{"formula": "CsIr4B4", "sg": "P42/n", "xc": "DFT (r2SCAN)", "magnetic moment [μ_B/atom]": 0.00}
{"formula": "Fe₂F₅", "sg": "No. 2", "xc": "r2SCAN+U", "magnetic moment [μ_B/atom]": 0.14}